First-principles data

formula  space group  theory  result
ordered Ba$_{0.2}$Ca$_{0.8}$Te  C2/m, monoclinic  r2SCAN+rVV10  hole effective mass perpendicular to the ab plane 0.60 m_0; m$_{h}$* along a 0.64 m_0; hole effective mass along b 0.66 m_0
Ti4C2As  Cmcm  r2SCAN meta-GGA  Ti 3d partial density of states at the Fermi level per eV per Ti atom 0.58; C 2p partial density of states at the Fermi level per eV per C atom 0.049; As 4s partial density of states at the Fermi level per eV per As atom 0.003; As 4p partial density of states at the Fermi level per eV per As atom 0.033